DFT results

cubic BaMnSi [P2₁3, no. 198] | GGA-PBE | theoretical lowest unoccupied minus highest occupied band energy on the Brillouin-zone sampling grid (can exceed the band gap, 0 if smaller than 0.1 eV): 0.00 eV
orthorhombic KNiIn₄ [Pmma, no. 51] | GGA-PBE | theoretical lowest unoccupied minus highest occupied band energy on the Brillouin-zone sampling grid (can exceed the band gap, 0 if smaller than 0.1 eV): 0.00 eV
NaLi4CrO4 [Pmmn] | PBE+U | theoretical lowest unoccupied minus highest occupied band energy on the Brillouin-zone sampling grid (can exceed the band gap, 0 if smaller than 0.1 eV): 1.41 eV
tetragonal CuPdFeF₆ [P4₂nm, no. 102] | r²SCAN | theoretical lowest unoccupied minus highest occupied band energy on the Brillouin-zone sampling grid (can exceed the band gap, 0 if smaller than 0.1 eV): 0.00 eV
tetragonal Sm₂Mn₂In [P4/mbm, no. 127] | GGA-PBE (remark: 4f levels left out) | theoretical lowest unoccupied minus highest occupied band energy on the Brillouin-zone sampling grid (can exceed the band gap, 0 if smaller than 0.1 eV): 0.00 eV
orthorhombic Cs₂CrV₂O₈ [Pba2, no. 32] | r²SCAN | theoretical lowest unoccupied minus highest occupied band energy on the Brillouin-zone sampling grid (can exceed the band gap, 0 if smaller than 0.1 eV): 0.76 eV
orthorhombic Ca₃EuBi₁₆ [Imm2, no. 44] | PBE+U | theoretical lowest unoccupied minus highest occupied band energy on the Brillouin-zone sampling grid (can exceed the band gap, 0 if smaller than 0.1 eV): 0.00 eV
Cs2KNi2F7 [I4/mmm] | PBE+U | theoretical lowest unoccupied minus highest occupied band energy on the Brillouin-zone sampling grid (can exceed the band gap, 0 if smaller than 0.1 eV): 5.61 eV
LaNi9Si2 [I41/amd] | GGA-PBE | theoretical lowest unoccupied minus highest occupied band energy on the Brillouin-zone sampling grid (can exceed the band gap, 0 if smaller than 0.1 eV): 0.00 eV
orthorhombic TaRuMn₂O₈ [Imm2, no. 44] | r²SCAN | theoretical lowest unoccupied minus highest occupied band energy on the Brillouin-zone sampling grid (can exceed the band gap, 0 if smaller than 0.1 eV): 0.10 eV
monoclinic CoZn₂Se₂O₉ [P2₁/m, no. 11] | r²SCAN | theoretical lowest unoccupied minus highest occupied band energy on the Brillouin-zone sampling grid (can exceed the band gap, 0 if smaller than 0.1 eV): 0.81 eV
κ-Zr₉Mo₄Fe | GGA-PBE | theoretical lowest unoccupied minus highest occupied band energy on the Brillouin-zone sampling grid (can exceed the band gap, 0 if smaller than 0.1 eV): 0.00 eV
monoclinic TlPVO₄ [C2/c, no. 15] | PBE+U | theoretical lowest unoccupied minus highest occupied band energy on the Brillouin-zone sampling grid (can exceed the band gap, 0 if smaller than 0.1 eV): 2.22 eV
rhombohedral Y₂Fe₁₇C₃ [R3̄m, no. 166] | GGA-PBE | theoretical lowest unoccupied minus highest occupied band energy on the Brillouin-zone sampling grid (can exceed the band gap, 0 if smaller than 0.1 eV): 0.00 eV
orthorhombic Ag₂CrO₃ [Pnna, no. 52] | r²SCAN | theoretical lowest unoccupied minus highest occupied band energy on the Brillouin-zone sampling grid (can exceed the band gap, 0 if smaller than 0.1 eV): 0.00 eV
Tl2MnAlF7 [Imma] | r²SCAN | theoretical lowest unoccupied minus highest occupied band energy on the Brillouin-zone sampling grid (can exceed the band gap, 0 if smaller than 0.1 eV): 2.45 eV
KBe3MnF9 [P-6c2] | PBE+U | theoretical lowest unoccupied minus highest occupied band energy on the Brillouin-zone sampling grid (can exceed the band gap, 0 if smaller than 0.1 eV): 4.98 eV
hexagonal K₃Ni₂ZnF₉ [P6₃/mmc, no. 194] | r²SCAN | theoretical lowest unoccupied minus highest occupied band energy on the Brillouin-zone sampling grid (can exceed the band gap, 0 if smaller than 0.1 eV): 3.16 eV
Li6NiOF6 [I4/mmm] | PBE+U | theoretical lowest unoccupied minus highest occupied band energy on the Brillouin-zone sampling grid (can exceed the band gap, 0 if smaller than 0.1 eV): 3.87 eV
monoclinic SrSb₂Co₂O₇ [C2, no. 5] | r²SCAN | theoretical lowest unoccupied minus highest occupied band energy on the Brillouin-zone sampling grid (can exceed the band gap, 0 if smaller than 0.1 eV): 0.59 eV
NaNiTi2F11 [C2/m] | r²SCAN | theoretical lowest unoccupied minus highest occupied band energy on the Brillouin-zone sampling grid (can exceed the band gap, 0 if smaller than 0.1 eV): 2.66 eV
orthorhombic Sr₄CoVO₈ [Pmmn, no. 59] | PBE+U | theoretical lowest unoccupied minus highest occupied band energy on the Brillouin-zone sampling grid (can exceed the band gap, 0 if smaller than 0.1 eV): 0.00 eV
triclinic BaCr₂As₂O₈ [P1, no. 1] | PBE+U | theoretical lowest unoccupied minus highest occupied band energy on the Brillouin-zone sampling grid (can exceed the band gap, 0 if smaller than 0.1 eV): 1.74 eV
orthorhombic Ba₅V₄NiO₁₅ [Cmmm, no. 65] | r²SCAN | theoretical lowest unoccupied minus highest occupied band energy on the Brillouin-zone sampling grid (can exceed the band gap, 0 if smaller than 0.1 eV): 0.00 eV